Calculated properties

Formula; Symmetry; Case; Theory; Remark; Result; lab value
Pd3NiSe8; C2/m; -; r²SCAN+D3(BJ); -; electronic density of states near the Fermi level (within about 0.4 eV) 0.393 states/eV per atom; -
Mo3Te4; R-3; -; HSE06; -; calculated widest DOS gap near the Fermi level EF 1.024 eV; band gap = 0 eV (hR15, a metal, no gap)
IrNi3; P4/mmm; (110) face, 9.2 Å slab; r²SCAN+rVV10; -; calculated energy band gap 0.00 eV; -
Na3TeH; Pm-3m; neutral Te vacancy, 40-atom cell; HSE06; -; "calculated widest DOS gap near the Fermi level EF 1.630 eV; calculated E_LUMO − E_HOMO 0.857 eV"; -
Nb2Co3Sn; P63/mmc; -; GGA-PBEsol; -; ΔEf -0.15 eV atom⁻¹; -
ScNiGa2; Cmcm; -; GGA-PBEsol; -; ΔEf -0.70 eV atom⁻¹; -
TeSe2; R-3m; 2D sheet, 5L; TPSS; -; conduction band minimum below the vacuum level 5.25 eV; -
Ti4NiZn; P4/mmm; (110) surface, 8.4 Å film; r²SCAN+rVV10; doubtful: it includes the strain energy of another functional's geometry; surface energy σ 2.16 J m-2; -
V3Se4; C2/m; -; r²SCAN; -; largest on-site spin moment 2.118 Bohr magnetons; -
W3Au; Pm-3n; -; r²SCAN; -; calculated energy band gap 0.00 eV; -
RhPt3Sb8; R-3; neutral Pt vacancy, 24-atom cell; OFR2; -; electronic density of states near the Fermi level (within about 0.4 eV) 0.422 states/eV per atom; -
AgZnTe2; -; (110) surface slab, thickness ~9 Å, S replacing the outermost Te atoms; r²SCAN; doubtful: the cells may differ in a second way, such as a distortion that only some of them made, so their differences needn't come from the stated change; work function Φ 5.48 eV; -
Mn3Sb2; R-3m; (10-11) face, 9.0 Å slab; GGA-PBEsol; doubtful: the cells may be in different spin or electronic states, so their differences needn't come from the stated change; work function Φ 4.41 eV; -
Ir7NiSn2Ge2; Cm; -; r²SCAN; -; "mean separation ⟨d⟩ between germanium and its 9 closest neighbors 2.637 Å; mean separation ⟨d⟩ between tin and its 9 closest neighbors 2.734 Å"; -
YAu5; F-43m; neutral Au vacancy (6-fold site), 24-atom cell; GGA-PBEsol; -; electronic density of states near the Fermi level (within about 0.4 eV) 0.433 states/eV per atom; -
Ge3Si; I-42d; (110) surface, 15.9 Å film, hydrogen-capped; HSE06; -; "z_max − z_min of the non-H nuclei in the slab 13.89 Å; smallest separation between two non-hydrogen atoms 2.386 Å"; -
ScBi2S4Cl; C2/m; -; r²SCAN; -; "a 12.50 Å; unit-cell parameter b 3.852 Å; unit cell dimension c 8.976 Å"; -
Sc3Sb2S; P-3m1; (10-10) face, 13.6 Å slab; HSE06; -; calculated energy band gap 0.00 eV; -
V3CrMn; C2/c; Cu substituting for Mn, 1 in 6; r²SCAN; -; electronic density of states near the Fermi level (within about 0.4 eV) 0.717 states/eV per atom; -
Cs2NaVO4; P21/m; (010) face, 6.1 Å slab; HSE06; -; calculated minimum vertical band gap 4.693 eV; -
ZrPd7As2; Fmmm; Pt substituting for Pd (12-fold site), 1 in 21; GGA-PBEsol; -; substitution energy -0.29 eV; -
Au4In2SnSb; Pmm2; -; BLYP; -; volume 25.0 A^3/atom; -
SnGe5Te6; Cm; aluminum substituting for germanium (Al_Ge) (site 4 of 5), 1 out of 15; AM05; doubtful: it includes the strain energy of another functional's geometry; substitution energy 0.01 eV; -
stannite Cu2HgSiTe4; I-42m; (100) face, 15.2 Å slab; r²SCAN; -; ionization potential (IP) 4.87 eV; -
Ta3W5C3N5; Pm; neutral nitrogen monovacancy (V_N) (site 3 of 5), 32-atom supercell, referenced to the pure elements; r²SCAN; -; defect formation energy 1.83 eV; -
Hf3Zr3GeSi2; P-62m; -; r²SCAN+rVV10; -; electronic density of states near the Fermi level (within about 0.4 eV) 0.563 states/eV per atom; -
Cs2CrF6; -; (110) surface slab, thickness ~13 Å, H replacing the outermost F atoms; HSE12; -; net magnetization 0.22 μB/atom; -
PdCoGe; P4/nmm; -; MS-PBEl; -; net magnetization 0.27 μB/atom; -
Ba2Ga3Sn5; C222; aluminum substituting for tin (Al_Sn) (site 1 of 4), 1 out of 15; HSE06; -; electronic density of states near the Fermi level (within about 0.4 eV) 0.355 states/eV per atom; -
BaCaNi4Ge2; P-6m2; (11-20) face, 10.2 Å slab; HSE06; -; work function Φ 3.19 eV; -
Ti2Pt; I4/mmm; neutral nitrogen interstitial (N_i), 27-atom supercell, referenced to the pure elements; GGA-PBEsol; doubtful; defect formation energy -2.07 eV; -
Li4SeO5; C2/c; (001) face, 11.6 Å slab; GGA-PBEsol; -; ionization potential (IP) 5.44 eV; -